LuIn2 (#191) by DFT (PBEsol) -> density 9.546 g/cm³, mean distance to the nearest neighbour 3.004 Å, lattice constant a 4.945 Å, lattice constant c 3.323 Å, mean distance from the Lu site to its 14 nearest neighbours 3.306 Å
TiHfCN (#160) by DFT (PBEsol) -> density 9.757 g/cm³, mean distance to the nearest neighbour 2.186 Å, lattice constant a 3.125 Å, lattice constant c 15.24 Å, mean distance from the Ti site to its 6 nearest neighbours 2.175 Å
Gd3Se2F4 (#139) by DFT (PBEsol) -> density 7.606 g/cm³, mean distance to the nearest neighbour 2.547 Å, lattice constant a 3.947 Å, lattice constant c 19.78 Å, mean distance from the Se site to its 9 nearest neighbours 3.049 Å
Lu4CO3 (#65) by DFT (r2SCAN) -> density 11.82 g/cm³, mean distance to the nearest neighbour 2.349 Å, lattice constant a 6.705 Å, lattice constant b 9.468 Å, lattice constant c 3.364 Å, mean distance from the O site to its 6 nearest neighbours 2.386 Å
Co5Hg (Cmmm) by DFT (PBEsol) -> density 11.55 g/cm³, mean distance to the nearest neighbour 2.446 Å, lattice constant a 3.641 Å, lattice constant b 10.70 Å, lattice constant c 3.654 Å, mean distance from the Co site to its first shell of neighbours 2.669 Å
Rb4CsH5 (#166) by hybrid DFT (HSE06) -> density 2.812 g/cm³, mean distance to the nearest neighbour 3.036 Å, lattice constant a 4.307 Å, lattice constant c 52.90 Å, mean distance from the Cs site to its 6 nearest neighbours 3.143 Å
Y2Zn2Tl (#127) by DFT (r2SCAN) -> density 7.457 g/cm³, mean distance to the nearest neighbour 2.787 Å, lattice constant a 7.248 Å, lattice constant c 4.349 Å, mean distance from the Tl site to its 4 nearest neighbours 2.880 Å
VHf4S4Se6 (P3m1) by rev-vdW-DF2 -> density 6.695 g/cm³, mean distance to the nearest neighbour 2.581 Å, lattice constant a 3.621 Å, lattice constant c 29.86 Å, mean distance from the Hf site to its 6 nearest neighbours 2.625 Å
CaHgGe (P4/nmm) by DFT (r2SCAN) -> density 7.175 g/cm³, mean distance to the nearest neighbour 2.948 Å, lattice constant a 4.487 Å, lattice constant c 7.203 Å, shortest distance from Hg to another atom 2.888 Å
Pt3CuAl3 (#160) by DFT (r2SCAN) -> density 11.81 g/cm³, mean distance to the nearest neighbour 2.580 Å, lattice constant a 2.824 Å, lattice constant c 44.59 Å, mean distance from the Pt site to its 12 nearest neighbours 2.796 Å
CrNi3 (#166) by DFT (PBEsol) -> density 8.900 g/cm³, mean distance to the nearest neighbour 2.451 Å, lattice constant a 4.943 Å, lattice constant c 18.10 Å, mean distance from the Cr site to its 12 nearest neighbours 2.471 Å
Sc2In3YSb6 (P3m1) by DFT (r2SCAN) -> density 6.228 g/cm³, mean distance to the nearest neighbour 3.013 Å, lattice constant a 4.270 Å, lattice constant c 21.18 Å, mean distance from the Sb site to its 6 nearest neighbours 3.032 Å
Fe2Co9Cu (#123) by DFT (PBEsol) -> density 9.211 g/cm³, mean distance to the nearest neighbour 2.464 Å, lattice constant a 3.486 Å, lattice constant c 10.47 Å, mean distance from the Co site to its 12 nearest neighbours 2.466 Å
Mg4ZnS5 (#160) by DFT (PBEsol) -> density 2.455 g/cm³, mean distance to the nearest neighbour 2.405 Å, lattice constant a 3.948 Å, lattice constant c 48.53 Å, mean distance from the S site to its 4 nearest neighbours 2.421 Å
CsGeSbI6 (#162) by hybrid DFT (HSE06) -> density 4.099 g/cm³, mean distance to the nearest neighbour 3.106 Å, lattice constant a 7.960 Å, lattice constant c 16.07 Å
NiTiSb2O8 (#65) by DFT (r2SCAN) -> density 5.996 g/cm³, mean distance to the nearest neighbour 1.972 Å, lattice constant a 6.478 Å, lattice constant b 6.664 Å, lattice constant c 6.134 Å, mean distance from the Ti site to its 6 nearest neighbours 1.966 Å
Li2HgSiS3Se (#9) by hybrid DFT (HSE06) -> density 3.981 g/cm³, mean distance to the nearest neighbour 2.271 Å, lattice constant a 10.71 Å, lattice constant b 8.060 Å, lattice constant c 8.075 Å, β of the conventional cell 90.76 °
VMoAlGe3 (#8) by DFT (r2SCAN) -> density 7.348 g/cm³, mean distance to the nearest neighbour 2.641 Å, lattice constant a 8.295 Å, lattice constant b 4.619 Å, lattice constant c 9.244 Å, β of the conventional cell 90.28 °
Ge (#223) by DFT (r2SCAN) -> density 6.272 g/cm³, mean distance to the nearest neighbour 2.758 Å, lattice constant a 5.358 Å, mean distance from the Ge site to its first shell of neighbours 3.087 Å; vs experiment: Ge (fcc, Fd-3m): density = 5.32 g/cm³ (293 K)
ZnPb2SnS4 (#12) by DFT (PBEsol) -> density 6.659 g/cm³, mean distance to the nearest neighbour 2.650 Å, lattice constant a 13.29 Å, lattice constant b 4.007 Å, lattice constant c 6.929 Å, β of the conventional cell 100.8 °
RhB2 (#59) by DFT (r2SCAN) -> density 7.488 g/cm³, mean distance to the nearest neighbour 1.905 Å, lattice constant a 2.987 Å, lattice constant b 4.605 Å, lattice constant c 4.014 Å, mean distance from the Rh site to its 8 nearest neighbours 2.204 Å
BaMnO3 (#164) by DFT (r2SCAN) (remark: not the ground state) -> density 6.372 g/cm³, mean distance to the nearest neighbour 2.097 Å, lattice constant a 5.612 Å, lattice constant c 11.48 Å, mean distance from the Mn site to its 6 nearest neighbours 1.928 Å; vs experiment: BaMnO3 (β, hexagonal, P63/mmc): density = 6.07 g/cm³ (pycnometry)
Pd4Te3SeBr8 (#8) by r²SCAN+D3(BJ) -> density 6.099 g/cm³, mean distance to the nearest neighbour 2.594 Å, lattice constant a 13.55 Å, lattice constant b 7.724 Å, lattice constant c 8.782 Å, β of the conventional cell 115.3 °
Ba2CuCd4Al3 (#115) by DFT (r2SCAN) -> density 5.689 g/cm³, mean distance to the nearest neighbour 2.922 Å, lattice constant a 4.792 Å, lattice constant c 11.04 Å, mean distance from the Cu site to its 4 nearest neighbours 2.713 Å
CrAsS2 (C2/m) by DFT (r2SCAN) -> density 4.117 g/cm³, mean distance to the nearest neighbour 2.406 Å, lattice constant a 5.893 Å, lattice constant b 3.401 Å, lattice constant c 7.934 Å, β of the conventional cell 104.3 °
Co3PdPt2 (#38), ferromagnetic (010) sheets with alternating magnetization by DFT (PBEsol) -> density 14.47 g/cm³, mean distance to the nearest neighbour 2.584 Å
RbNa2P (#59) by hybrid DFT (HSE06) -> density 2.251 g/cm³, mean distance to the nearest neighbour 3.095 Å, lattice constant a 4.957 Å, lattice constant b 6.685 Å, lattice constant c 7.230 Å, mean distance from the Rb site to its 16 nearest neighbours 3.937 Å
Zn2ScPN4 (#82) by DFT (PBEsol) -> density 4.845 g/cm³, mean distance to the nearest neighbour 1.808 Å, lattice constant a 4.462 Å, lattice constant c 9.047 Å, mean distance from the Sc site to its 4 nearest neighbours 2.065 Å
MoTi3S4Se4 (#156) by rev-vdW-DF2 -> density 4.696 g/cm³, mean distance to the nearest neighbour 2.473 Å, lattice constant a 3.399 Å, lattice constant c 24.16 Å, mean distance from the Ti site to its 6 nearest neighbours 2.497 Å
baddeleyite-type TiO2 (#14) by DFT (r2SCAN) -> density 4.556 g/cm³, mean distance to the nearest neighbour 1.919 Å, lattice constant a 4.810 Å, lattice constant b 4.877 Å, lattice constant c 5.037 Å, β of the conventional cell 99.85 °; vs experiment: density = 4.72 g/cm³ (akaogiite)
Fe9Al2Ge (#164) by DFT (r2SCAN) -> density 7.189 g/cm³, mean distance to the nearest neighbour 2.569 Å, lattice constant a 5.155 Å, lattice constant c 6.316 Å, mean distance from the Ge site to its 12 nearest neighbours 2.578 Å
YPb2 (#141) by DFT (r2SCAN) -> density 8.926 g/cm³, mean distance to the nearest neighbour 3.148 Å, lattice constant a 4.204 Å, lattice constant c 21.19 Å, mean distance from the Pb site to its 3 nearest neighbours 3.062 Å